DFT results

Calculations on the dissociation of adsorbed HCOOH into adsorbed HCOO and H on Cl-precovered Ru(0001) (5.9 Cl atoms per nm²) (1.02 nm² surface supercell) with optB88-vdW//rev-vdW-DF2 (remark: not checked against measurements) yield a reaction energy for separately adsorbed reactants and products of -0.65 eV.

With RPBE//rev-vdW-DF2, we obtain for the reaction PH* → H* + P* on Al-terminated Ni2Al3(10-11) (remark: not checked against measurements) a reaction energy for separately adsorbed reactants and products of -0.98 eV.